Computed values

r²SCAN run on Zn3NiPt (No. 15) finished: closest atom–atom distance = 2.568 angstrom
GW (G0W0 from r²SCAN) run on Ag2SiS3 (Cc) finished: calculated largest spacing between adjacent energy levels near the Fermi level = 2.290 eV, calculated HOMO-LUMO gap = 2.290 eV